Calculated properties

At the HSE06 level, the point defect V_Cs (q = 0) in CsMg₂Cd₂As₃ (P4mm, No. 99) (supercell size: 32 atoms, reference: pure elements) (remark: doubtful: it includes the strain energy of another functional's geometry) shows an E_form of 3.02 eV.
At the SevenNet-l3i5 (machine-learned potential) level, the point defect Mo_Te (q = 0) (site 4 of 4) in TiMo₃Te₈ (Pmm2, No. 25) (supercell size: 24 atoms, reference: pure elements) (remark: doubtful: it includes the strain energy of another functional's geometry) shows an E_form of 2.98 eV.
At the PBEsol level, a neutral Sc-on-As antisite in SrScAs (P4/nmm) (48-atom cell, from the pure elements) shows an E_form of 4.88 eV.
According to PBEsol, the point defect V_Ti (q = 0) (site 1 of 4) in Ti₈Al₃ (C2/m, No. 12) (Al-rich case, periodic cell with 33 atoms) has an E_form of 1.83 eV.
At the r2SCAN+rVV10 level, the point defect V_Sc (q = 0) (site 1 of 2) in Sc₈InS₄ (I4/m, No. 87) (supercell size: 26 atoms, reference: pure elements) (remark: doubtful: it includes the strain energy of another functional's geometry) shows an E_form of 2.06 eV.
At the PET-OMat-S (machine-learned potential) level, the point defect V_Si (q = 0) (site 2 of 2) in Ti₂Si (P31m, No. 157) (Si-rich case, periodic cell with 27 atoms) shows an E_form of 3.21 eV.
According to PBEsol, the point defect V_Ba (q = 0) in BaZn₂Si₂ (I4/mmm, No. 139) (supercell size: 25 atoms, reference: pure elements) has an E_form of 3.32 eV.
At the PBEsol level, the point defect V_As (q = 0) (site 3 of 5) in Ga₄BAs₅ (R3m, No. 160) (supercell size: 70 atoms, reference: pure elements) shows an E_form of 2.79 eV.
At the PET-OMAD-S (machine-learned potential) level, the point defect V_N (q = 0) (next to 1 Hf and 5 Ti) in HfTi₂N₃ (P4/nmm, No. 129) (supercell size: 48 atoms, reference: pure elements) shows an E_form of 2.85 eV.
According to PBEsol, the point defect V_Si (q = 0) in CaYPd₅Si₂ (P4/mmm, No. 123) (supercell size: 36 atoms, reference: pure elements) has an E_form of 2.53 eV.
At the MACE-MPA-0 (machine-learned potential) level, the point defect Ni_Pt (q = 0) in ZrPtNi₄ (F-43m, No. 216) (supercell size: 24 atoms, reference: pure elements) shows an E_form of 1.13 eV.
According to PBEsol, the point defect V_Mo (q = 0) (site 1 of 2) in a sheet of WMo₂Se₆ (supercell size: 27 atoms, reference: pure elements) has an E_form of 5.95 eV.
According to vdW-DF3-opt2, the point defect Ta_V (q = 0) in Ta₄V₃ (P6/mmm, No. 191) (V-rich case, periodic cell with 28 atoms) (remark: doubtful: it includes the strain energy of another functional's geometry) has an E_form of 0.34 eV.
According to r²SCAN, the point defect Agᵢ (q = 0) in FrAg₃S₂ (P-3m1, No. 164) (supercell size: 36 atoms, reference: pure elements) has an E_form of 1.31 eV.
According to optPBE-vdW, the point defect Hᵢ (q = 0) in Y₂RuNiGa₄ (Amm2, No. 38) (supercell size: 32 atoms, reference: pure elements) (remark: doubtful: it includes the strain energy of another functional's geometry) has an E_form of -0.14 eV.
At the MACE-MPA-0 (machine-learned potential) level, a neutral vanadium-on-Zr antisite in a sheet of Zr₂VSe₆ (supercell size: 36 atoms, reference: pure elements) shows an E_form of 2.10 eV.
At the LAK level, a neutral Pd interstitial in LaPd6Bi (P4/mmm) (32-atom cell, from the pure elements) (remark: doubtful: it includes the strain energy of another functional's geometry) shows an E_form of 2.49 eV.
At the HSE06 level, the point defect S_C (q = 0) in Sc₈CN₃S₃ (R-3m, No. 166) (supercell size: 60 atoms, reference: pure elements) (remark: doubtful: it includes the strain energy of another functional's geometry) shows an E_form of -1.39 eV.
According to PBEsol, the point defect Co_Ti (q = 0) in Ti₂RhCo₅ (I4/mmm, No. 139) (supercell size: 32 atoms, reference: pure elements) (remark: doubtful: the cells may be in different spin or electronic states, so their differences needn't come from the stated change) has an E_form of 2.00 eV.
According to r2SCAN+SOC, the point defect V_Mo (q = 0) (next to 2 Mo and 6 Ta) in Ta₂Mo₅ (R-3m, No. 166) (Ta-rich case, periodic cell with 28 atoms) has an E_form of 3.59 eV.
At the r²SCAN level, the point defect Ru_V (q = 0) in V₆RuPd (Pm-3, No. 200) (supercell size: 32 atoms, reference: pure elements) shows an E_form of -0.01 eV.
At the PBEsol level, the point defect Oᵢ (q = 0) in Sc₃TaPt₁₂ (P4/mmm, No. 123) (supercell size: 32 atoms, reference: pure elements) shows an E_form of 1.11 eV.
At the PET-OMat-S (machine-learned potential) level, a neutral vanadium-on-In antisite in V₆MnIn (Pm-3, No. 200) (supercell size: 32 atoms, reference: pure elements) shows an E_form of -1.07 eV.
According to r²SCAN, the point defect Mg_Ga (q = 0) in MgPdGa (P-6m2, No. 187) (supercell size: 36 atoms, reference: pure elements) has an E_form of 0.31 eV.
According to PET-MAD-S 1.6 (machine-learned potential), the point defect Al_Rh (q = 0) in Hf₃Rh₂NiInAl₂ (Cm, No. 8) (supercell size: 27 atoms, reference: pure elements) has an E_form of 1.52 eV.
At the HSE06 level, the point defect Zr_Pb (q = 0) in Zr₅Pb₃Se (P6₃/mcm, No. 193) (supercell size: 36 atoms, reference: pure elements) (remark: doubtful: it includes the strain energy of another functional's geometry) shows an E_form of 1.78 eV.
At the r²SCAN level, a neutral Ta vacancy (site 2 of 3) in Ta5Nb6Pd (Immm) (24-atom cell, from the pure elements) shows an E_form of 2.38 eV.
At the r²SCAN level, the point defect V_Ge (q = 0) (site 2 of 2) in ordered Ge₀.₁₈₇₅Si₀.₈₁₂₅ (C2, No. 5) (Ge-rich case, periodic cell with 48 atoms) shows an E_form of 3.91 eV.
According to PBEsol, a neutral In interstitial in NaScIn2Cl6 (R3) (30-atom cell, from the pure elements) (remark: doubtful) has an E_form of 1.61 eV.
According to LDA, the point defect V_Ga (q = 0) (site 1 of 3) in ordered In₀.₆₂₅Ga₀.₃₇₅As (Pm, No. 6) (supercell size: 32 atoms, reference: pure elements) (remark: doubtful: it includes the strain energy of another functional's geometry) has an E_form of 3.29 eV.
At the PET-OMAD-S (machine-learned potential) level, a neutral Au vacancy in SrAu2In (P63/mmc) (32-atom cell, from the pure elements) shows an E_form of 0.78 eV.
According to r²SCAN, the point defect V_Ti (q = 0) (8-fold site) in Ti₅Co₃ (P6₃/mcm, No. 193) (Co-rich case, periodic cell with 32 atoms) has an E_form of 1.14 eV.